| compound | space group | system | method | result |
|---|---|---|---|---|
| BaCa2GaO4F | I4/mcm | -3% biaxial strain in the (001) plane, other dimensions held | r²SCAN | energy relative to the unstrained cell 21.80 meV/atom; mean in-plane stress, positive in tension -8.618 GPa |
| Ni2Cu2Al3 | I4mm | +2.4% biaxial strain in the (001) plane | r2SCAN+rVV10 | density of states within about 0.2 eV of the Fermi level 0.323 states/eV per atom; energy relative to the unstrained cell 5.674 meV/atom; mean in-plane stress, positive in tension 3.603 GPa |